Calculated properties

Task: estimate the ωB97X-D3(BJ) result for gaseous LaCl3(C2H4) (name: trichloro(ethylene)lanthanum).
Answer: La partial atomic charge (Hirshfeld) 0.79 e, Hirshfeld charge on each Cl atom -0.34 e and net Hirshfeld charge on the ethylene ligand 0.22 e

Q: What does ωB97M-V without VV10//ωB97X-D3(BJ) give for gaseous Fe(CO)3(PH3) (name: tricarbonyl(phosphine)iron) (remark: not checked against measurements; a ground state's spin is unsure)?
A: The isotropic static electronic polarizability is 16.4 Å3.

Q: What does RPBE-D3//r2SCAN+rVV10 give for Hf(OEt)4 adsorbed on α-cristobalite SiO2(101) with 4.9 single silanols per nm² (coverage 0.61 per nm², reacted: HfC8H21O4 (with H from the surface, on O)) (remark: the same calculation in r2SCAN+rVV10 missed its lab check; counts from the monomer, though the vapour can be largely dimers; other products may be lower)?
A: The adsorption energy with surface reaction, referenced to the gas-phase molecule (exothermic negative) is -1.76 eV.

Q: What does DD-RSH-CAM give for La on Si's site in 4H-SiC [P63mc] (on the 2a site with 4 C neighbours at a mean 1.88 Å) (remark: this method missed its lab check on levels)?
A: The emission FWHM at 300 K for electron capture in charge state 0 is 0.45 eV.

Q: What does binary-encounter-Bethe (BEB) theory on Hartree-Fock orbitals with an ωB97M-V threshold give for gaseous SiBr3I (name: tribromoiodosilane) (remark: not checked against measurements)?
A: The maximum total ionisation cross section by electron impact is 19.1 Å² and the electron energy at the peak of the ionisation cross section is 60 eV.

Q: What does HSE06 on r2SCAN geometries give for an O atom (bonded to 1 Ga and 2 Zn; 2.98 Å from the defect) at interstitial H (charge -1; as a hydroxyl; nearest metals Zn at 2.3 Å, Zn at 2.5 Å, Ga at 2.6 Å, Zn at 2.6 Å and Ga at 2.7 Å) in amorphous form of InGaZnO4 (remark: such values missed their lab check; a learned potential made the glass; metals trap two of the electrons, and in HSE06 such forms are almost never as stable as charge +1)?
A: The nuclear quadrupole coupling constant C_Q of ¹⁷O is 3.15 MHz.

Task: estimate the DFT (LDA) result for polar orthorhombic (Pca21) Hf0.5Zr0.5O2 with Ti on 6.25% of the cation sites ((111) film at +3% biaxial strain, one quasi-random Hf15Zr15Ti2O64 cell, uniform polarization reversal with the polar and spacer layers swapping roles) (remark: the same calculation in r2SCAN+rVV10 missed its lab check; another path to the same state is lower; real films switch at far lower fields).
Answer: E_c (intrinsic, max. path slope, forward) 14.3 MV/cm and intrinsic coercive field for backward switching, from the steepest slope of the energy path 14.3 MV/cm

Q: What does r2SCAN+rVV10//rev-vdW-DF2 give for the dissociation of adsorbed MoO(OH)I2 into adsorbed MoO2I2 and H on Mo(321) (remark: the same calculation in rev-vdW-DF2 missed its lab check; a bond is so stretched that an adsorbate may be little more than its pieces; the barrier may be far too high, as the path may not begin at the reactant's lowest pose)?
A: The forward activation barrier from the adsorbed reactant is 0.84 eV.

Q: What does HSE06 on r2SCAN+rVV10 geometries give for rutile TiO2 with 2 Y for Ti and 1 Mo for Ti in 8 formula units (lowest arrangement found, stress-free, space group Imm2) (remark: not checked against measurements)?
A: The calculated bandgap energy is 3.90 eV.

Task: estimate the DFT-PBEsol result for the band of the bend of OH bonded to two Al (mixed with the bend of OH bonded to two Al and Hf; the 3rd highest in wavenumber of 4 such; 5 modes per cell) at the reacting site after the step O-H* + O-HfCl3* → (O)2HfCl2* + HCl (earlier: HfCl4 binds at O-H and loses Cl as HCl) on hydroxylated α-Al2O3(0001) surface with 15.3 bridging OH groups per nm² (computational cell 1.4 nm² in area) (remark: not checked against measurements; the product may have lower forms; less sure, as it couples to atoms that were held; rough, from few k-points).
Answer: IR band intensity per simulation cell (sum over both field directions parallel to the surface) 1900 km/mol

Q: What does RPBE//rev-vdW-DF2 give for the reaction iPr-amd* → CH3CH(CH2)NC(CH3)NCH(CH3)CH3* + H* on Co/Si-terminated CoSi(100) (iPr-amd: N,N'-diisopropylacetamidinate) (remark: not checked against measurements)?
A: The ΔE of reaction with adsorbates at infinite separation is 0.26 eV.

Task: estimate the r2SCAN+rVV10 result for C adatom on free-standing monolayer 2H-MoTe2 (remark: the same atoms are lower as another defect; not checked against measurements).
Answer: formation energy when neutral (from graphite) 4.73 eV

Task: estimate the B2GP-PLYP-D3(BJ)//ωB97X-D3(BJ) result for the gas-phase dissociative electron attachment e⁻ + MgMe(NH2) → Mg(NH2) + CH3⁻ (remark: not checked against measurements).
Answer: minimum energy thermochemically required for the reaction at 0 K 2.71 eV

Q: What does r2SCAN+rVV10 give for P42/nmc-phase HfO2 whose cation sites are 6.25% Sc and whose O sites are 1.56% vacant, the vacancies compensating the dopant (Hf30Sc2O63 SQS supercell, one configuration, matched to the polar phase's (111) plane at -2% biaxial strain, own lowest-energy orientation) (remark: the tetragonal cell is distorted, and is tetragonal only on average)?
A: The Sc effective coordination number is 6.2, the average bond length of Sc is 2.154 angstrom, the Hf effective coordination number is 6.5, the average bond length of Hf is 2.127 angstrom, the O effective coordination number is 3.3 and the average bond length of O is 2.129 angstrom.

Q: What does optB88-vdW//rev-vdW-DF2 give for a (213)-oriented surface of Al3Ti (titanium trialuminide) [I4/mmm, No. 139] (outer planes as cut: Ti/Al/Al/Al at depths of 0.0/0.4/0.7/1.1 Å, axes: 3.8 × 3.8 × 8.6 Å) (remark: not checked against measurements)?
A: The vacuum work function is 3.88 eV.

Q: What does transition-state theory on r2SCAN+rVV10 give for the reaction Ru(dmpd)2 → C14H21Ru* + H* (by C-H scission; Ru(dmpd)2 = bis(2,4-dimethylpentadienyl)ruthenium) on bare W(110) surface (1.13 nm² supercell, gas pressure 10 Pa) (remark: this method missed its lab check on sticking probabilities; crowded by its periodic images; the adsorbed molecule has a nearly broken bond)?
A: The E_a(from adsorbed state, 250 °C) in the Arrhenius rate law is 0.34 eV, the log10(A / s⁻¹) for the reaction from the adsorbed state at 250 °C is 12.7 and the log10 of the rate constant from the adsorbed state in s⁻¹ at 250 °C is 9.5.

Task: estimate the r2SCAN on r2SCAN+rVV10 geometries result for one HF molecule in phosphorus-doped oxide (PSG) with 1 P per 8 Si (Si32P4O74 cell) (lowest-energy interstitial site of one cell, centre 2.23 Å from the nearest pristine host atom, shortest contact with the host H···O 1.48 Å) (remark: not checked against measurements; the glass is a bond-switching model).
Answer: solution energy (relative to the free gas, negative if bound) -0.58 eV

Q: What does transition-state theory on rev-vdW-DF2//r2SCAN+rVV10 give for the reaction SnH3* → SnH* + H2(g) (elimination from an adsorbed fragment; the group's H leaves with one of its own H atoms) at the two atoms of one dimer (Si-SnH3 and Si-H) on otherwise H-covered Si(001)-2×1 (2.36 nm² cell) (remark: not checked against measurements; a higher saddle may lie on the way; a lower path may exist; the surface rearranged as it relaxed)?
A: The common logarithm of the reaction rate constant over the barrier (s⁻¹) at T = 400 °C is 4.5, the common logarithm of the reaction rate constant over the barrier (s⁻¹) at T = 600 °C is 6.4, the common logarithm of the reaction rate constant over the barrier (s⁻¹) at T = 800 °C is 7.6 and the common logarithm of the reaction rate constant over the barrier (s⁻¹) at T = 1000 °C is 8.5.

Q: What does harmonic transition-state theory on RPBE//rev-vdW-DF2 give for conversion of the ring species cyclo[CCH2CH2CHCHCHCH2CH]* to cyclo[CCCH2CH2CHCHCHCH2]* with release of H* onto Al/Ir-terminated IrAl(110)?
A: The log10(k_1/s⁻¹), forward step, T = 200 °C is 13.0, the log10(k_1/s⁻¹), forward step, T = 300 °C is 13.1, the log10(k_1/s⁻¹), forward step, T = 400 °C is 13.1 and the common logarithm of the rate constant of the back reaction in s⁻¹ per site, at 300 °C and unit coverages is 6.4.

Task: estimate the ωB97M-V//ωB97X-D3(BJ) result for the gas-phase dissociative electron attachment e⁻ + PCl2(OEt) → PCl(OEt)⁻ + Cl (remark: not checked against measurements).
Answer: minimum energy thermochemically required for the reaction at 0 K 2.52 eV

Task: estimate the DFT (r2SCAN) result for an ordered alloy with B on 1 of 6 Al sites in AlN [P63mc] (wurtzite structure, neutral Al5BN6 cell of symmetry P31m, in shear on (10-10) along [-12-10], other stresses relaxed).
Answer: change in volume when sheared to 19.2% strain -0.9 % and change in volume when sheared to 20.1% strain -0.9 %

Q: What does r2SCAN+rVV10 give for the reaction SnCl4(g) → SnCl3* + Cl* (dissociative adsorption) at the two atoms of one dimer (bare Ge and bare Ge) on otherwise H-terminated Si(001)-(2×1) (slab model with a 2.36 nm² lateral cell) (remark: not checked against measurements)?
A: The energy of reaction, from isolated reactants to product is -2.66 eV.

Task: estimate the rev-vdW-DF2 result for loss of one H atom from adsorbed CH3O to the surface, forming HCHO* and H*, on Al-terminated CuAl2(001) (θ phase) (remark: this method missed its lab check).
Answer: forward activation barrier from the adsorbed reactant 1.56 eV

Task: estimate the hybrid DFT (HSE06) result for monoclinic (P21/c) HfO2 with Sr on 6.25% of the cation sites and compensating vacancies on 3.12% of the O sites (stress-free, one quasi-random Hf30Sr2O62 cell) (remark: not checked against measurements).
Answer: calculated bandgap energy (counting any defect levels) 5.11 eV